{"compound": "a-WO₃ with 4.1 OH/nm² (W native oxide model)", "system": "butanethiol adsorbed, 1.46 nm² of surface per supercell", "method": "r²SCAN+rVV10", "remark": "one patch of a glass that a learned potential made", "shortest distance from the molecule's S to the surface's H [Å]": 2.04, "Bader charge of the adsorbate [e]": 0.12}
{"compound": "H2O impurity (one molecule, intact or as two OH) in amorphous 1:4:1 In-Ga-Zn oxide", "system": "at a site beside a void where it rests at charge 0 as two hydroxyls, with O bonded to Ga at 1.90 Å, Zn at 2.08 Å, In at 2.38 Å, and O bonded to Zn at 1.96 Å, Zn at 2.11 Å, In at 2.28 Å, Fermi level at the conduction band minimum, against water vapour", "method": "HSE06 (relaxed in HSE06)", "remark": "a learned potential made the glass; not checked against measurements, and a related check on crystals missed; without dispersion; one site in one model; includes a lasting rearrangement of the glass", "charged-state formation energy (q = 0) [eV]": -0.53}
{"compound": "amorphous In-Zn oxide (In:Zn = 1:2)", "system": "O atom (neighbours In at 2.16 Å (which has 4 O), In at 2.25 Å (6 O), In at 2.37 Å (6 O), In at 2.44 Å (6 O); 2.66 Å from the defect) at an O vacancy (charge +1; the missing O was bonded to 2 In and 2 Zn; nearest metals In at 1.8 Å, Zn at 2.0 Å, In at 2.6 Å, Zn at 3.0 Å and Zn at 3.0 Å)", "method": "r2SCAN meta-GGA", "remark": "a learned potential made the glass; this form is never the stable one in HSE06", "site-projected s spin magnetisation (PAW sphere) [electrons]": 0.004, "p-orbital spin population in the atom's PAW sphere [electrons]": 0.090}
{"compound": "CH₃CH(CH₃)NC(CH₃)NC(CH₂)CH₃* → CH₃CH(CH₃)NC(CH₃)NC(CH)CH₃* + H* on Al/Ni-terminated NiAl(110)", "method": "harmonic transition-state theory on r²SCAN+rVV10//rev-vdW-DF2", "remark": "the same calculation in rev-vdW-DF2 missed its lab check on barriers", "lg(k_fwd/s⁻¹) at 200 °C": 6.8, "lg(k_fwd/s⁻¹) at 300 °C": 8.0, "lg(k_fwd/s⁻¹) at 400 °C": 8.9, "common logarithm of the rate constant of the back reaction in s⁻¹ per site, at 300 °C and unit coverages": 5.0}
{"compound": "TlMo₃Te₃", "space_group": "P6₃/m", "system": "r2SCAN-optimized geometry", "method": "r²SCAN with spin–orbit coupling + Boltzmann transport with a constant mean free path", "remark": "the same calculation in r2SCAN missed its lab check; without dispersion, so weakly bound layers or chains may lie too far apart; its Fermi surface is small, so slight doping could change this greatly; a component's sign depends on the scattering that is assumed; so anisotropic that a polycrystal's value can lie far from the mean; numerically unsure, as it hardly conducts in one direction", "initial slope dρ_H/dB of the ordinary Hall resistivity for B ∥ a at 295 K (negative if electron-like) [×10⁻¹⁰ m³/C]": -165, "ordinary Hall resistivity per unit field ρH/B at 295 K for weak B along c (negative for electron-like conduction) [×10⁻¹⁰ m³/C]": -834, "ordinary ⟨RH⟩ (295 K, B → 0, orientation average) [×10⁻¹⁰ m³/C]": -388}
{"compound": "Ga_Sn in free-standing monolayer 1T-SnS₂", "method": "rev-vdW-DF2", "remark": "the same atoms are lower as another defect; such values missed their lab check", "(+2/+1) charge transition level above the VBM [eV]": -1.07, "(+2/+1) charge transition level below the CBM [eV]": 2.55, "charge-state transition energy E(+2/+1) on the absolute vacuum scale [eV]": -8.01}
{"compound": "Pt₃Si", "space_group": "Pnma", "system": "crystal structure from r2SCAN, cell edges c, a, b in order of increasing length", "method": "r²SCAN with spin–orbit coupling + Boltzmann transport with a constant mean free path", "remark": "not checked against measurements", "three-axis average of the transverse orbital MR at a field-mean free path product of 100 T nm [%]": 3.8, "three-axis average of the transverse orbital MR at a field-mean free path product of 1000 T nm [%]": 97, "longitudinal orbital magnetoresistance Δρ/ρ at Bℓ = 100 T nm, averaged over three axes [%]": 1.9, "longitudinal orbital magnetoresistance Δρ/ρ at Bℓ = 1000 T nm, averaged over three axes [%]": 27}
{"compound": "Al(N(CH₃)₃) adsorbed on Al/Co-terminated CoAl(110)", "method": "r²SCAN+rVV10//rev-vdW-DF2", "remark": "the same calculation in rev-vdW-DF2 missed its lab check; the slab's lower magnetic state isn't used", "E_form using solid Al and CH₄, NH₃ and H₂ gases as references [eV]": 0.67}
{"compound": "gas-phase dissociative electron attachment e⁻ + MgCl(SMe) → Mg(SMe) + Cl⁻", "method": "B2GP-PLYP-D3(BJ)//ωB97X-D3(BJ)", "remark": "not checked against measurements", "0 K thermochemical limit for the reaction [eV]": 1.18}
{"compound": "wurtzite AlN", "space_group": "P63mc", "system": "Ge on Al's site next to a vacancy of Al, in its lowest form at each charge", "method": "DD-r²SCAN", "remark": "not checked against measurements", "V_rel (q = 0) [Å3]": 3.8, "formation energy sensitivity to equibiaxial tensile strain in the (001) plane for the defect with charge 0, ∂E_form/∂ε [meV/%]": -92, "lowest slope of formation energy vs. tensile strain among defect orientations, uniaxial stress along [100], charge 0 [meV/%]": -54, "maximum ∂E_form/∂ε over orientations, uniaxial tension along [100] with lateral relaxation, charge state 0 [meV/%]": -18}
{"compound": "Al(CH₃)₃Br* → Al(CH₃)₂Br* + CH₃* on Al-terminated Al₃Ta(110)", "method": "harmonic transition-state theory on RPBE//rev-vdW-DF2", "lg(k_fwd/s⁻¹) at 200 °C": 9.1, "lg(k_fwd/s⁻¹) at 300 °C": 9.7, "lg(k_fwd/s⁻¹) at 400 °C": 10.2, "common logarithm of the rate constant of the back reaction in s⁻¹ per site, at 300 °C and unit coverages": 6.4}
{"compound": "[In(C₄H₅O₆)(H₂O)₅]2+ in water", "system": "octahedral, singlet, ligand bound by 1 carboxyl O, protonated at alcohol O ×2 and carboxyl O; ligand, in any protonation state: L-tartrate", "method": "ωB97M-V/SMD//B3LYP-D4 with no outer waters", "q_IAO(In) [e]": 1.69, "intrinsic atomic orbital charge on the L-tartrate ligand [e]": -0.51, "⟨q_IAO⟩ of the H₂O ligands [e]": 0.16, "net atomic charge of the most positive H from IAO population analysis [e]": 0.449}
{"compound": "MoO₃ on the (110) surface of molybdenum", "method": "r²SCAN+rVV10//rev-vdW-DF2", "remark": "the same calculation in rev-vdW-DF2 missed its lab check; some starts fell apart, so it may be short-lived", "chemisorption or physisorption energy (negative if bound) [eV]": -6.71, "formation energy referenced to solid Mo and gas-phase H₂O and H₂ [eV]": -3.20}
{"compound": "orthorhombic Pca2_1 ZrO₂ with La and Y on 6.25% and 6.25% of the cation sites and compensating V_O on 3.12% of the O sites", "system": "stress-free, Zr₂₈La₂Y₂O₆₂ SQS supercell, one configuration", "method": "r²SCAN+rVV10", "remark": "the polar phase is strongly distorted", "mean Born dynamical charge of La [e]": 4.30, "mean Born dynamical charge of Zr [e]": 5.31, "mean Born dynamical charge of Y [e]": 4.00, "mean Born dynamical charge of O [e]": -2.67}
{"compound": "non-crystalline In–Ga–Zn oxide with [In]:[Ga]:[Zn] = 2:1:2", "system": "Ga atom (with a share of the trapped electrons; neighbours O at 1.85, 1.90 and 1.94 Å; nearest metal Ga at 2.54 Å; 1.61 Å from the defect) at an O vacancy (charge 0; the missing O was bonded to 1 In and 2 Ga; nearest metals Ga at 1.6 Å, Ga at 1.6 Å, In at 2.7 Å, Ga at 3.2 Å and Zn at 3.3 Å)", "method": "r2SCAN meta-GGA", "remark": "not checked against measurements; a learned potential made the glass; with the core hole its sign may differ", "initial-state Ga 1s core-level binding energy shift relative to the Ga average in the defect-free film [eV]": 0.11, "initial-state contribution to the Ga 1s binding energy shift, referenced to the same atom with no defect present [eV]": 0.14}
{"compound": "clean Ru(0001) surface", "system": "reaction Ta(NtBu)(NMe2)3 → C10H26N4Ta* + H* (by C-H scission; Ta(NtBu)(NMe2)3 = (tert-butylimido)tris(dimethylamido)tantalum) at a full inhibitor layer of (dimethylamino)trimethylsilane (bound by SiMe3(NMe2) → SiC5H14N* + ½ H2; 1.9 per nm²), 1.57 nm² slab cell, gas phase at 10 Pa", "method": "transition-state theory on optB88-vdW//r²SCAN+rVV10", "remark": "not checked against measurements; an unconfirmed saddle; the inhibitors move aside, over an unknown barrier; with estimated vibrations", "Arrhenius activation energy for reaction from the adsorbed state (250 °C) [eV]": 0.92, "log10(k/s⁻¹) from the adsorbed state at 250 °C": 0.0, "log10 of the rate constant of the reverse reaction in s⁻¹ at 250 °C": 7.5, "log10 of the fraction of impinging molecules that react at 250 °C": -14.6}